Relaxed structures from a DFT study of interstitial H near the interface of HfO2 on Ga-terminated GaAs(001)

They can include metastable forms and reference structures, such as a clean host or a free molecule. Learned potentials proposed many of the starting structures, and made any amorphous part.

A periodic cell (As40Ga48H3Hf38O87, net moment 1 μB), relaxed in r2SCAN:
216
Lattice="11.3358 0 0 0 11.3358 0 0.2078 -0.655 27.7449" pbc="T T T"
Ga 8.273 0.396 0.229
Ga 5.482 8.382 0.234
Ga 3.363 10.876 0.289
Ga 11.001 3.12 0.409
Ga 5.917 2.722 0.493
Ga 2.533 5.583 0.519
Ga 0.434 8.21 0.598
Ga 8.659 5.658 0.801
As 7.179 9.814 1.522
As 4.344 1.317 1.681
As 9.922 1.393 1.748
As 4.233 6.912 1.774
As 1.681 9.842 1.833
As 1.319 4.1 1.903
As 7.171 4.186 1.973
As 10.143 7.085 2.012
Ga 0.114 -0.059 3.122
Ga 5.802 11.199 3.086
Ga 2.909 2.702 3.166
Ga 8.586 8.557 3.166
Ga 8.593 2.734 3.316
Ga 5.704 5.622 3.265
Ga 2.921 8.347 3.294
Ga 0.094 5.584 3.407
As 1.499 1.315 4.599
As 7.152 1.275 4.615
As 4.304 4.149 4.614
As 7.179 7.066 4.583
As 4.375 9.829 4.586
As 10.032 9.901 4.602
As 9.981 4.154 4.726
As 1.538 6.984 4.75
Ga 2.919 -0.121 6.01
Ga 5.755 2.738 6.012
Ga 5.768 8.432 6.035
Ga 8.608 -0.068 6.052
Ga 0.101 2.719 6.062
Ga 2.956 5.554 6.109
Ga 8.533 5.608 6.052
Ga 0.078 8.449 6.052
As 4.343 1.311 7.41
As 9.988 7.012 7.435
As 7.182 9.84 7.442
As 10.018 1.33 7.487
As 1.518 4.127 7.464
As 7.148 4.161 7.47
As 4.373 7.005 7.476
As 1.507 9.831 7.481
Ga 5.756 -0.083 8.849
Ga 2.97 2.729 8.844
Ga 0.073 5.56 8.819
Ga 0.083 -0.094 8.908
Ga 8.596 2.746 8.893
Ga 5.761 5.591 8.908
Ga 2.925 8.397 8.894
Ga 8.572 8.415 8.851
As 1.574 1.333 10.262
As 7.168 1.307 10.293
As 4.335 4.152 10.3
As 10.025 4.185 10.296
As 1.5 6.909 10.256
As 7.183 7.029 10.311
As 4.364 9.838 10.29
As 9.944 9.819 10.285
Ga 0.217 2.802 11.631
Ga 11.352 8.311 11.574
Ga 2.971 -0.066 11.699
Ga 5.768 2.739 11.687
Ga 2.88 5.505 11.747
Ga 8.615 5.622 11.699
Ga 5.768 8.451 11.734
Ga 8.472 -0.178 11.758
As 10.095 1.337 12.867
As 1.508 9.696 12.867
As 7.185 4.22 13.103
As 4.339 6.99 13.05
As 4.38 1.373 13.17
As 9.968 7.014 13.173
As 1.512 4.096 13.286
As 7.053 9.787 13.335
Ga 11.155 10.877 14.045
Ga 8.626 2.64 14.215
Ga 2.788 8.286 14.379
Ga 5.591 5.479 14.465
Ga 0.272 5.834 14.497
Ga 6.018 0.311 14.641
Ga 3.271 2.969 14.649
Ga 8.681 8.495 14.67
O 7.597 1.277 14.882
O 9.803 9.953 14.946
O 1.661 6.955 15.08
O 4.314 4.369 15.309
H 3.329 9.234 15.485
O 0.553 -0.122 15.723
O 9.074 2.967 16.024
O 3.144 2.03 16.205
O 5.967 6.052 16.188
O 11.112 5.46 16.288
O 8.228 7.786 16.361
O 5.838 0.809 16.452
O 10.928 8.124 16.478
O 5.516 9.079 16.782
Hf 10.475 10.179 16.931
Hf 1.652 0.907 17.014
Hf 7.835 1.448 16.964
O 3.307 -0.238 17.142
O 0.782 2.753 17.137
Hf 1.437 6.971 17.129
O 8.757 -0.198 17.197
Hf 4.249 5.203 17.247
O 3.51 7.209 17.164
Hf 10.43 3.817 17.265
Hf 6.409 7.541 17.479
O 2.223 5.105 17.654
Hf 9.739 7.312 17.838
O 1.71 8.932 17.777
Hf 3.805 9.293 17.805
Hf 4.563 1.348 17.912
O 11.381 0.265 18.189
O 4.092 3.431 18.292
O 9.276 5.303 18.283
O 9.198 2.342 18.541
O 6.563 1.963 18.59
O 5.378 5.981 18.715
O 10.3 9.139 18.732
Hf 2.024 3.52 18.886
O 0.203 6.912 18.867
O 7.934 7.796 18.881
O 2.481 1.483 18.997
O 4.928 -0.239 19.105
O 11.294 3.843 19.196
O 5.024 8.374 19.298
Hf 0.866 8.918 19.64
Hf 10.63 1.179 19.827
O 2.562 7.234 20.047
O 2.707 9.994 20.007
Hf 7.731 2.198 20.195
Hf 9.683 4.761 20.17
O 8.88 0.491 20.399
Hf 4.53 6.675 20.482
O 2.328 4.479 20.649
O 7.749 4.197 20.73
Hf 4.858 9.904 20.718
O 0.246 10.739 20.664
Hf 7.959 8.115 20.804
Hf 2.266 0.358 21.104
O 0.797 1.864 21.092
O 9.765 2.822 21.083
O 9.257 6.563 21.123
O 6.787 9.759 21.225
O 5.094 4.705 21.341
O 6.456 6.865 21.277
O 11.192 5.145 21.549
Hf 1.502 6.36 21.512
O 0.481 8.163 21.529
O 9.273 9.44 21.604
O 6.883 1.327 21.797
O 3.378 2.047 21.928
O 4.139 -0.151 22.012
O 4.37 8.294 21.955
Hf 8.084 -0.318 22.233
Hf 3.499 3.955 22.325
Hf 6.8 5.1 22.33
Hf 11.32 3.197 22.438
O 3.279 6.121 22.417
Hf 11.083 9.889 22.61
H 6.886 2.455 22.797
O 1.644 10.739 22.8
Hf 10.061 6.398 23.092
O 9.891 0.194 23.183
O 1.711 3.92 23.316
O 7.979 6.443 23.346
O 6.907 3.239 23.437
Hf 4.332 1.081 23.634
O 9.939 4.352 23.555
O 0.719 6.51 23.562
O 10.115 8.391 23.739
Hf 4.158 7.461 23.785
O 5.596 5.659 24.031
O 7.56 10.326 24.017
O 0.232 2.092 24.053
O 4.107 3.269 24.243
O 4.325 10.407 24.474
O 5.865 8.146 24.582
O 2.499 8.314 24.625
O 6.001 0.965 24.741
O 2.68 1.118 24.737
O 11.478 10.25 24.811
Hf 2.264 10.329 24.867
O 3.284 6.002 25.137
Hf 10.516 0.765 25.151
Hf 1.833 2.982 25.199
O 9.602 6.39 25.313
Hf 7.337 6.62 25.283
Hf 6.128 9.991 25.291
O 9.144 2.239 25.374
Hf 7.163 2.457 25.421
Hf 1.394 6.571 25.465
Hf 9.815 4.352 25.585
O 7.728 4.51 25.556
O 0.57 4.65 25.647
Hf 9.883 8.803 25.648
Hf 4.741 4.699 25.723
O 7.933 8.428 26.067
O 9.527 10.708 26.437
O 0.468 1.859 26.483
O 11.451 7.965 26.558
O 5.739 3.149 26.717
O 3.078 3.9 26.687
O 5.778 6.307 26.654
O 2.357 10.547 26.762
O 5.044 9.322 27.14
O 7.291 0.993 27.18
H 8.17 5.993 27.538
O 1.827 6.359 27.532
O 9.986 3.804 27.574

A periodic cell (As40Ga48H3Hf38O87, net moment 1 μB), relaxed in r2SCAN:
216
Lattice="11.3358 0 0 0 11.3358 0 0.2078 -0.655 27.7449" pbc="T T T"
Ga 8.267 0.387 0.228
Ga 5.48 8.368 0.236
Ga 3.353 10.862 0.284
Ga 10.997 3.11 0.407
Ga 5.91 2.709 0.487
Ga 2.529 5.575 0.516
Ga 0.428 8.198 0.596
Ga 8.655 5.647 0.798
As 7.177 9.802 1.522
As 4.338 1.304 1.676
As 9.918 1.382 1.747
As 4.23 6.899 1.774
As 1.676 9.829 1.833
As 1.317 4.089 1.901
As 7.167 4.172 1.969
As 10.139 7.071 2.011
Ga 0.111 -0.071 3.12
Ga 5.798 11.187 3.083
Ga 2.905 2.688 3.163
Ga 8.584 8.544 3.166
Ga 8.589 2.722 3.315
Ga 5.702 5.608 3.263
Ga 2.918 8.335 3.294
Ga 0.092 5.571 3.406
As 1.497 1.302 4.598
As 7.149 1.262 4.614
As 4.301 4.134 4.612
As 7.177 7.052 4.583
As 4.373 9.816 4.586
As 10.031 9.887 4.6
As 9.978 4.141 4.726
As 1.536 6.97 4.749
Ga 2.917 -0.134 6.01
Ga 5.752 2.723 6.012
Ga 5.765 8.418 6.034
Ga 8.606 -0.082 6.05
Ga 0.098 2.705 6.061
Ga 2.953 5.54 6.107
Ga 8.531 5.594 6.052
Ga 0.076 8.435 6.052
As 4.343 1.297 7.412
As 9.985 6.997 7.437
As 7.181 9.826 7.441
As 10.016 1.314 7.487
As 1.516 4.113 7.463
As 7.147 4.146 7.469
As 4.372 6.989 7.475
As 1.507 9.815 7.48
Ga 2.968 2.716 8.845
Ga 0.072 5.545 8.819
Ga 0.082 -0.111 8.907
Ga 5.758 -0.099 8.851
Ga 8.593 2.729 8.892
Ga 5.758 5.574 8.908
Ga 2.926 8.381 8.895
Ga 8.569 8.402 8.851
As 1.573 1.316 10.259
As 7.171 1.289 10.298
As 4.337 4.134 10.303
As 10.021 4.168 10.295
As 1.5 6.893 10.257
As 7.176 7.017 10.31
As 4.368 9.821 10.291
As 9.943 9.803 10.287
Ga 0.212 2.78 11.627
Ga 11.35 8.294 11.573
Ga 2.976 -0.079 11.696
Ga 5.767 2.715 11.692
Ga 2.884 5.491 11.745
Ga 8.607 5.608 11.692
Ga 5.77 8.439 11.745
Ga 8.475 -0.196 11.766
As 10.098 1.319 12.876
As 1.51 9.685 12.857
As 7.18 4.207 13.099
As 4.335 6.978 13.061
As 4.386 1.345 13.179
As 9.963 6.993 13.167
As 1.52 4.069 13.272
As 7.06 9.772 13.349
Ga 11.175 10.869 14.056
Ga 8.621 2.628 14.208
Ga 2.768 8.27 14.378
Ga 5.58 5.453 14.465
Ga 0.269 5.795 14.467
Ga 3.266 2.936 14.649
Ga 6.011 0.281 14.676
Ga 8.696 8.477 14.675
O 7.574 1.283 14.882
O 9.827 9.93 14.947
O 1.628 6.948 15.06
O 4.301 4.343 15.312
H 3.282 9.227 15.5
O 0.592 -0.16 15.735
O 9.089 2.948 16.012
O 3.15 1.979 16.195
O 5.954 6.026 16.19
O 11.14 5.406 16.263
O 8.213 7.766 16.36
O 5.864 0.748 16.498
O 10.885 8.074 16.481
O 5.483 9.036 16.758
Hf 10.498 10.149 16.935
Hf 1.689 0.865 17.04
Hf 7.858 1.433 16.956
Hf 1.378 6.917 17.11
O 3.453 7.17 17.12
O 8.788 -0.216 17.189
O 0.786 2.704 17.163
Hf 4.235 5.181 17.246
O 3.358 -0.271 17.255
Hf 10.442 3.786 17.264
Hf 6.412 7.526 17.462
O 2.21 5.074 17.649
O 1.653 8.898 17.748
Hf 3.744 9.18 17.753
Hf 9.708 7.305 17.869
Hf 4.601 1.363 17.959
O 11.404 0.221 18.199
O 4.092 3.426 18.298
O 9.267 5.285 18.268
O 6.61 2.044 18.544
O 9.236 2.311 18.53
O 5.345 6.013 18.706
O 10.296 9.121 18.745
Hf 2.011 3.503 18.896
O 0.178 6.88 18.869
O 7.908 7.805 18.889
O 2.477 1.481 19.015
O 11.299 3.858 19.194
O 4.996 0.01 19.341
O 4.981 8.42 19.276
Hf 0.866 8.905 19.642
Hf 10.633 1.149 19.821
O 2.544 7.238 20.038
O 2.716 9.994 19.976
Hf 7.741 2.192 20.188
Hf 9.684 4.758 20.161
O 8.877 0.475 20.392
Hf 4.516 6.69 20.491
O 7.75 4.191 20.726
O 2.321 4.474 20.652
Hf 4.856 9.932 20.716
O 0.251 10.719 20.665
Hf 7.955 8.114 20.816
Hf 2.276 0.35 21.095
O 0.794 1.851 21.09
O 9.763 2.812 21.066
O 9.256 6.559 21.112
O 6.78 9.746 21.243
O 5.083 4.713 21.329
O 6.448 6.862 21.262
Hf 1.493 6.348 21.511
O 0.471 8.149 21.526
O 11.185 5.134 21.551
O 9.27 9.438 21.607
O 6.897 1.332 21.797
O 3.4 2.034 21.919
O 4.369 8.286 21.955
O 4.095 -0.2 22.068
Hf 8.079 -0.321 22.237
Hf 3.497 3.944 22.319
Hf 6.791 5.096 22.319
Hf 11.311 3.184 22.432
O 3.273 6.117 22.411
Hf 11.079 9.882 22.612
H 6.884 2.454 22.789
O 1.624 10.738 22.802
Hf 10.055 6.388 23.088
O 9.889 0.192 23.182
O 1.707 3.905 23.304
O 7.971 6.442 23.333
O 6.894 3.24 23.43
Hf 4.325 1.071 23.641
O 9.93 4.342 23.55
O 0.714 6.498 23.558
O 10.113 8.38 23.738
Hf 4.154 7.458 23.782
O 5.59 5.655 24.025
O 7.562 10.318 24.022
O 0.223 2.09 24.055
O 4.096 3.265 24.242
O 4.323 10.403 24.514
O 5.862 8.141 24.581
O 2.49 8.307 24.617
O 6.005 0.96 24.727
O 2.671 1.112 24.74
O 11.467 10.241 24.815
Hf 2.258 10.323 24.865
O 3.278 5.997 25.133
Hf 10.511 0.758 25.151
Hf 1.827 2.978 25.194
O 9.593 6.381 25.306
Hf 7.331 6.613 25.274
Hf 6.133 9.981 25.301
O 9.137 2.231 25.373
Hf 7.157 2.453 25.412
Hf 1.39 6.566 25.462
Hf 9.809 4.343 25.581
O 7.722 4.505 25.55
O 0.564 4.645 25.64
Hf 9.878 8.797 25.646
Hf 4.735 4.693 25.719
O 7.927 8.419 26.067
O 9.52 10.701 26.438
O 0.464 1.852 26.481
O 11.442 7.953 26.557
O 5.734 3.14 26.712
O 3.073 3.894 26.684
O 5.776 6.299 26.65
O 2.34 10.531 26.763
O 5.038 9.307 27.147
O 7.279 0.975 27.173
H 8.166 5.983 27.538
O 1.823 6.351 27.528
O 9.983 3.796 27.57

A periodic cell (As40Ga48H3Hf38O87, charge -1), relaxed in r2SCAN:
216
Lattice="11.3358 0 0 0 11.3358 0 0.2078 -0.655 27.7449" pbc="T T T"
Ga 8.333 0.416 0.172
Ga 3.37 10.879 0.228
Ga 11.08 3.091 0.33
Ga 5.531 8.348 0.25
Ga 5.899 2.708 0.459
Ga 2.527 5.576 0.468
Ga 0.404 8.199 0.587
Ga 8.694 5.64 0.844
As 7.222 9.813 1.527
As 4.341 1.307 1.683
As 9.961 1.403 1.715
As 4.227 6.908 1.764
As 1.679 9.847 1.787
As 1.358 4.085 1.898
As 7.161 4.17 1.957
As 10.143 7.094 2.058
Ga 0.128 -0.055 3.081
Ga 5.82 11.194 3.066
Ga 2.922 2.691 3.169
Ga 5.705 5.621 3.238
Ga 8.589 8.571 3.189
Ga 8.607 2.727 3.275
Ga 2.923 8.358 3.256
Ga 0.12 5.567 3.396
As 1.501 1.306 4.596
As 7.171 1.276 4.603
As 4.319 4.145 4.614
As 7.176 7.058 4.586
As 4.377 9.828 4.573
As 10.054 9.915 4.601
As 9.986 4.145 4.712
As 1.553 6.991 4.738
Ga 2.93 -0.121 6.002
Ga 8.617 -0.066 6.045
Ga 5.77 2.73 6.004
Ga 8.549 5.605 6.042
Ga 0.086 8.445 6.042
Ga 5.764 8.434 6.025
Ga 0.105 2.718 6.051
Ga 2.962 5.556 6.097
As 4.352 1.312 7.407
As 9.993 7.012 7.432
As 7.185 9.839 7.433
As 10.025 1.33 7.489
As 1.521 4.128 7.453
As 7.161 4.158 7.471
As 4.375 7.005 7.478
As 1.512 9.832 7.48
Ga 5.764 -0.084 8.843
Ga 2.972 2.731 8.836
Ga 0.079 5.56 8.811
Ga 8.571 8.413 8.845
Ga 0.088 -0.095 8.915
Ga 8.605 2.745 8.899
Ga 5.766 5.589 8.912
Ga 2.928 8.399 8.898
As 1.579 1.337 10.259
As 7.171 1.305 10.291
As 4.337 4.148 10.294
As 10.029 4.191 10.292
As 1.497 6.911 10.25
As 7.187 7.029 10.31
As 4.371 9.843 10.283
As 9.937 9.818 10.28
Ga 0.211 2.797 11.638
Ga 11.348 8.316 11.577
Ga 2.971 -0.068 11.707
Ga 5.772 2.741 11.693
Ga 2.89 5.515 11.744
Ga 8.613 5.619 11.711
Ga 5.77 8.453 11.742
Ga 8.483 -0.168 11.779
As 10.099 1.342 12.891
As 1.505 9.694 12.861
As 4.341 6.991 13.05
As 7.179 4.219 13.115
As 4.382 1.377 13.166
As 9.964 7.02 13.17
As 1.51 4.115 13.262
As 7.056 9.792 13.338
Ga 11.16 10.868 14.064
Ga 8.603 2.626 14.241
Ga 2.788 8.287 14.391
Ga 5.584 5.488 14.488
Ga 0.262 5.838 14.513
Ga 3.26 2.986 14.644
Ga 6.009 0.32 14.673
Ga 8.684 8.492 14.707
O 7.604 1.244 14.891
O 9.801 9.949 14.94
O 1.657 6.957 15.069
O 4.295 4.385 15.298
H 3.366 9.265 15.435
O 0.568 -0.152 15.723
O 9.034 2.967 16.029
O 3.125 2.016 16.158
O 5.951 6.066 16.201
O 11.079 5.432 16.262
O 8.21 7.788 16.37
O 5.825 0.831 16.465
O 10.911 8.101 16.471
O 5.498 9.105 16.83
Hf 1.65 0.91 17.015
Hf 7.837 1.439 17.015
Hf 10.478 10.161 16.953
O 3.317 -0.23 17.149
O 0.771 2.755 17.098
Hf 1.43 6.996 17.14
O 8.751 -0.221 17.191
O 3.498 7.243 17.171
Hf 10.403 3.798 17.282
Hf 4.234 5.223 17.269
Hf 6.374 7.553 17.526
O 2.206 5.114 17.621
O 1.701 8.965 17.778
Hf 4.553 1.357 17.947
Hf 9.731 7.293 17.87
Hf 3.797 9.321 17.882
O 11.369 0.268 18.173
O 4.081 3.44 18.264
O 9.27 5.281 18.306
O 9.177 2.312 18.531
O 6.552 1.94 18.63
O 5.336 6.008 18.735
O 10.306 9.123 18.726
O 0.21 6.901 18.835
Hf 1.988 3.53 18.864
O 7.916 7.755 18.89
O 2.472 1.504 18.955
O 4.914 -0.22 19.14
O 11.278 3.818 19.18
O 5.014 8.396 19.345
Hf 0.892 8.921 19.667
Hf 10.603 1.112 19.849
O 2.718 10.044 20.035
O 2.514 7.299 20.066
Hf 9.641 4.667 20.203
Hf 7.663 2.109 20.305
O 8.831 0.422 20.393
O 2.295 4.576 20.569
Hf 4.489 6.701 20.559
O 0.224 10.7 20.656
O 7.708 4.102 20.847
Hf 7.911 7.979 20.839
Hf 4.851 9.95 20.786
O 9.717 2.724 21.046
O 0.77 1.841 21.083
O 9.265 6.489 21.094
Hf 2.284 0.409 21.166
O 6.762 9.644 21.21
O 5.01 4.706 21.352
O 6.409 6.765 21.353
Hf 1.426 6.333 21.508
O 0.414 8.106 21.493
O 11.141 5.025 21.565
O 9.244 9.296 21.587
O 3.455 2.154 21.741
O 6.739 1.137 21.788
O 4.361 8.326 21.957
O 4.182 -0.081 22.122
Hf 8.061 -0.457 22.193
Hf 3.349 4.031 22.277
O 3.208 6.199 22.448
Hf 6.669 4.936 22.451
Hf 11.157 3.014 22.562
Hf 11.1 9.786 22.627
O 1.656 10.678 22.744
O 9.869 -0.024 23.105
Hf 10.034 6.321 23.09
O 1.59 3.874 23.271
O 7.974 6.29 23.326
Hf 4.757 1.443 23.397
H 9.792 2.081 23.486
O 0.687 6.444 23.538
O 6.408 3.06 23.576
O 9.958 4.333 23.655
O 10.117 8.323 23.753
Hf 4.12 7.676 23.864
O 0.641 1.753 23.967
O 7.562 10.237 23.987
O 5.571 5.66 24.064
O 3.936 3.423 24.213
O 4.323 9.802 24.456
O 3.11 1.088 24.557
O 5.997 8.023 24.576
O 2.276 8.333 24.568
Hf 2.369 10.438 24.749
O 11.493 10.274 24.784
O 5.958 0.744 24.862
Hf 10.473 0.862 24.923
Hf 1.941 2.923 25.105
O 3.339 6.155 25.246
O 9.595 6.372 25.339
Hf 7.385 6.598 25.271
Hf 6.159 9.893 25.293
Hf 7.15 2.414 25.373
Hf 1.388 6.595 25.433
O 7.731 4.472 25.524
O 9.142 2.263 25.628
O 0.621 4.611 25.621
Hf 9.913 8.87 25.632
Hf 9.84 4.36 25.673
Hf 4.764 4.74 25.703
O 7.962 8.441 26.103
O 9.529 -0.571 26.372
O 0.516 1.894 26.41
O 11.418 7.963 26.581
O 5.742 3.103 26.673
O 3.124 3.908 26.687
O 5.864 6.278 26.714
O 2.446 10.65 26.677
O 7.253 0.927 27.244
O 5.07 9.283 27.202
H 8.24 5.934 27.538
O 1.779 6.342 27.546
O 10.105 3.857 27.675

A periodic cell (As40Ga48H3Hf38O87, charge -1), relaxed in r2SCAN:
216
Lattice="11.3358 0 0 0 11.3358 0 0.2078 -0.655 27.7449" pbc="T T T"
Ga 5.939 2.438 0.05
Ga 5.522 8.257 0.181
Ga 3.329 10.788 0.243
Ga 8.253 0.098 0.261
Ga 11.231 2.844 0.398
Ga 2.624 5.458 0.363
Ga 0.414 8.03 0.563
Ga 8.736 5.247 0.655
As 4.378 1.238 1.594
As 7.176 9.62 1.592
As 9.919 1.246 1.72
As 4.255 6.801 1.704
As 7.114 3.898 1.765
As 1.64 9.722 1.755
As 1.451 3.994 1.859
As 10.025 6.905 1.862
Ga 5.798 11.115 3.039
Ga 2.975 2.583 3.136
Ga 5.737 5.447 3.114
Ga 0.097 11.15 3.081
Ga 8.584 2.616 3.242
Ga 2.932 8.252 3.207
Ga 8.584 8.376 3.174
Ga 0.08 5.464 3.279
As 1.502 1.212 4.55
As 7.158 6.892 4.544
As 4.359 9.74 4.541
As 7.158 1.179 4.592
As 4.344 4.053 4.578
As 10.033 9.769 4.576
As 9.975 4.057 4.654
As 1.513 6.892 4.658
Ga 0.103 2.637 6.01
Ga 5.773 2.65 6.003
Ga 2.946 5.478 6.04
Ga 8.555 5.505 6.03
Ga 0.09 8.349 6.029
Ga 5.756 8.329 5.981
Ga 2.917 11.134 5.986
Ga 8.607 11.164 6.027
As 4.332 1.246 7.395
As 1.506 4.066 7.424
As 9.98 6.941 7.421
As 7.159 9.752 7.414
As 10.014 1.26 7.462
As 7.159 4.087 7.473
As 4.348 6.936 7.451
As 1.497 9.766 7.471
Ga 5.751 -0.139 8.838
Ga 2.957 2.68 8.831
Ga 0.074 5.509 8.808
Ga 8.562 8.356 8.845
Ga 0.081 -0.14 8.918
Ga 8.605 2.685 8.906
Ga 5.756 5.538 8.907
Ga 2.925 8.355 8.899
As 1.477 6.884 10.249
As 1.564 1.31 10.28
As 7.148 1.268 10.3
As 4.321 4.102 10.295
As 10.019 4.157 10.302
As 7.171 6.99 10.32
As 4.355 9.819 10.299
As 9.908 9.795 10.282
Ga 11.333 8.311 11.582
Ga 5.757 2.714 11.73
Ga 0.198 2.783 11.671
Ga 2.882 5.495 11.737
Ga 8.602 5.592 11.743
Ga 8.462 -0.179 11.809
Ga 2.968 -0.074 11.752
Ga 5.775 8.451 11.762
As 10.055 1.361 12.931
As 1.462 9.708 12.882
As 4.318 6.991 13.029
As 7.154 4.205 13.159
As 9.947 7.036 13.189
As 4.382 1.38 13.257
As 1.51 4.126 13.283
As 7.022 9.819 13.387
Ga 11.139 10.908 14.111
Ga 8.554 2.611 14.335
Ga 2.804 8.328 14.383
Ga 5.576 5.55 14.512
Ga 0.274 5.878 14.519
Ga 3.267 3.047 14.71
Ga 8.684 8.549 14.734
Ga 6.018 0.38 14.839
O 9.764 10.027 15.008
O 7.658 1.195 15.056
O 1.646 7.028 15.078
O 4.296 4.462 15.347
H 3.444 9.317 15.372
O 0.542 -0.067 15.764
O 8.96 3.064 16.1
O 3.108 2.123 16.246
O 5.903 6.235 16.196
O 11.076 5.503 16.263
O 8.193 7.875 16.407
O 10.871 8.182 16.511
O 5.83 1.028 16.614
O 5.46 9.268 16.939
Hf 10.464 10.246 17.014
Hf 1.638 0.971 17.072
O 0.758 2.824 17.128
Hf 1.398 7.105 17.143
O 3.332 -0.125 17.203
Hf 7.85 1.546 17.221
O 3.453 7.387 17.221
Hf 10.399 3.873 17.295
Hf 4.224 5.376 17.293
O 8.747 -0.133 17.356
O 2.196 5.221 17.606
Hf 6.371 7.71 17.558
O 1.632 9.083 17.771
Hf 9.69 7.366 17.905
Hf 3.734 9.452 18.027
Hf 4.538 1.503 18.072
O 11.368 0.335 18.258
O 4.092 3.589 18.316
O 9.231 5.358 18.301
O 9.316 2.369 18.534
O 5.328 6.215 18.725
Hf 1.97 3.634 18.833
O 10.252 9.2 18.781
O 6.592 2.03 18.941
O 0.192 6.995 18.857
O 2.471 1.611 18.979
O 7.912 7.89 18.95
O 4.85 -0.086 19.25
O 11.289 3.995 19.184
O 5.06 8.618 19.463
Hf 0.825 8.992 19.674
Hf 10.41 1.163 19.906
O 2.617 10.111 19.943
O 2.526 7.393 20.045
Hf 9.622 4.732 20.187
O 8.63 0.582 20.635
O 2.267 4.627 20.577
Hf 4.504 6.906 20.569
O 11.488 10.752 20.701
Hf 7.381 2.198 20.819
O 7.721 4.266 20.824
Hf 8.021 8.059 20.921
Hf 5.07 10.169 20.916
O 0.694 1.894 21.026
Hf 2.171 0.409 21.058
O 9.679 2.811 21.134
O 9.374 6.565 21.072
O 5.022 4.916 21.223
O 6.468 6.874 21.256
Hf 1.465 6.42 21.488
O 0.459 8.194 21.546
O 3.476 2.213 21.592
O 11.174 5.087 21.595
O 6.834 9.557 21.574
O 6.215 0.654 21.713
O 9.283 9.469 21.723
O 4.42 8.459 22.017
O 3.849 -0.164 22.133
Hf 3.476 4.114 22.168
Hf 6.687 5.157 22.382
O 3.211 6.286 22.428
Hf 8.06 -0.391 22.481
Hf 11.283 3.166 22.45
O 6.315 2.989 22.694
Hf 11.091 9.853 22.686
O 1.524 -0.487 22.796
H 8.11 1.565 23.038
Hf 4.661 1.389 23.115
Hf 10.075 6.304 23.121
O 1.737 3.84 23.233
O 8.016 6.612 23.21
O 9.967 0.15 23.273
O 9.875 4.237 23.579
O 0.729 6.425 23.565
O 10.198 8.308 23.822
O 5.467 5.977 23.879
Hf 4.26 7.778 23.896
O 0.252 2.107 24.113
O 4.136 3.431 24.077
O 7.757 10.294 24.347
O 2.977 1.172 24.449
O 4.391 9.979 24.468
O 5.955 0.887 24.613
Hf 7.235 2.5 24.627
O 2.37 8.367 24.573
O 7.187 4.516 24.703
Hf 2.419 10.472 24.713
O 6.082 8.23 24.787
O 0.218 10.275 24.884
Hf 2.027 2.888 25.059
Hf 10.535 0.736 25.18
O 9.591 6.154 25.242
Hf 7.411 6.724 25.175
O 3.467 6.164 25.283
O 9.077 2.267 25.419
Hf 1.54 6.615 25.397
Hf 4.956 4.711 25.532
Hf 6.137 10.202 25.455
Hf 10.068 4.243 25.628
O 0.692 4.576 25.602
Hf 10.008 8.845 25.7
O 8.231 8.207 26.302
O 0.653 1.709 26.443
O 6.031 2.942 26.353
O 11.505 7.854 26.545
O 3.301 3.834 26.57
O 2.528 10.695 26.635
O 9.652 10.695 26.563
O 6.034 6.181 26.666
H 8.425 5.05 26.959
O 6.972 0.194 27.112
O 5.005 9.179 27.202
O 1.827 6.222 27.509
O 10.288 3.559 27.611
